When V_Al–2H complex near the interface of a-Al2O3 on a-InGaZnO4 (1.8 angstroms inside the Al2O3 (amorphous) from interface 1) is calculated with r²SCAN (remark: one site in one model; includes a wider rearrangement of the stack; not checked against measurements), the binding energy of 2 H atoms relative to separate interstitials 5.2 Å into amorphous Al2O3 (positive if bound), Fermi level in the middle of the amorphous InGaZnO4 band gap is 2.57 eV and the Eb (positive = bound) vs. 2 isolated interstitial H atoms 5.2 Å into a-Al2O3, EF at the CBM of a-InGaZnO4 is 2.57 eV.